First-principles data

With HSE06 on r²SCAN geometries, we obtain for an O atom (bonded to 2 In and 1 Zn; to 3 In and 1 Zn without the defect; 2.69 Å from the defect) at interstitial H (charge -1; as a hydroxyl; nearest metals Zn at 2.3 Å, Zn at 2.5 Å, Zn at 2.7 Å, In at 2.7 Å and In at 2.8 Å) in amorphous multicomponent oxide with In, Ga and Zn cations in a mole ratio of 4:2:3 (remark: such values missed their lab check; a learned potential made the glass; it may ionize in a larger cell; metals trap two of the electrons, and in HSE06 such forms are almost never as stable as charge +1) a quadrupole coupling C_Q of ¹⁷O of 2.30 MHz. Calculations on an O atom (bonded to 3 In; 3.03 Å from the defect) at an O vacancy holding one H (charge +1; as H on metal; the missing O was bonded to 3 In; nearest metals In at 1.9 Å, In at 2.0 Å, In at 2.9 Å, In at 3.6 Å and In at 3.7 Å) in amorphous In2O3 (a-In2O3) with HSE06 on r²SCAN geometries (remark: such values missed their lab check; a learned potential made the glass) yield a quadrupole coupling C_Q of ¹⁷O of 5.12 MHz. Calculations on an O atom (of a hydroxyl; neighbours Ga at 1.89 Å (which has 3 O), In at 2.13 Å (6 O); H at 1.008 Å; 1.01 Å from the defect) at an O vacancy holding two H (charge +2; as one H on metal and a hydroxyl; the missing O was bonded to 2 In, 1 Ga and 1 Zn; nearest metals Ga at 1.9 Å, Zn at 2.4 Å, In at 2.7 Å, In at 3.0 Å and In at 3.7 Å) in amorphous In-Ga-Zn oxide (In:Ga:Zn = 3:2:1) with r²SCAN (remark: such values missed their lab check; a learned potential made the glass) yield a quadrupole coupling C_Q of ¹⁷O of 5.31 MHz and a field-gradient asymmetry η of 0.62. With LAK on r²SCAN geometries, we obtain for an O atom (bonded to 1 Ga and 2 Zn; 3.52 Å from the defect) at an O vacancy holding one H (charge +1; as H on metal; the missing O was bonded to 4 Zn; nearest metals Zn at 1.8 Å, Zn at 1.9 Å, Zn at 1.9 Å, Zn at 2.7 Å and Ga at 3.8 Å) in amorphous Ga-Zn oxide (Ga:Zn = 1:5) (remark: such values missed their lab check; a learned potential made the glass) a quadrupole coupling C_Q of ¹⁷O of -3.95 MHz. With LAK on r²SCAN geometries, we obtain for an O atom (bonded to 3 Ga at 1.84 to 1.91 Å) (the higher in coupling of 2 such) in amorphous Ga2O3 (defect-free, quenched sample 1) (remark: such values missed their lab check; a learned potential made the glass) a quadrupole coupling C_Q of ¹⁷O of 5.13 MHz. With HSE06 on r²SCAN geometries, we obtain for an O atom (bonded to 2 In and 1 Ga at 1.84 to 2.18 Å) in non-crystalline InGaZnO4 formed by cooling at 3 kelvin per picosecond (defect-free, melt-quenched sample 7) (remark: such values missed their lab check; a learned potential made the glass) a quadrupole coupling C_Q of ¹⁷O of 4.40 MHz. Calculations on an O atom (bonded to 1 In and 3 Zn at 1.90 to 2.12 Å) in amorphous indium-zinc oxide (1:5 In:Zn) (defect-free, melt-quenched sample 2) with r²SCAN with semicore states (remark: such values missed their lab check; a learned potential made the glass; the sign means little, as η is near 1) yield a quadrupole coupling C_Q of ¹⁷O of 2.44 MHz. Calculations on an O atom (bonded to 1 In and 2 Zn; 3.36 Å from the defect) at interstitial H (charge -1; as a hydroxyl; nearest metals Zn at 2.4 Å, Zn at 2.7 Å, In at 2.7 Å, In at 2.7 Å and In at 2.8 Å) in amorphous multicomponent oxide with In, Ga and Zn cations in a mole ratio of 1:3:6 with LAK on r²SCAN geometries (remark: such values missed their lab check; a learned potential made the glass; metals trap two of the electrons, and in HSE06 such forms are almost never as stable as charge +1; includes a lasting rearrangement of the glass) yield a quadrupole coupling C_Q of ¹⁷O of 5.00 MHz.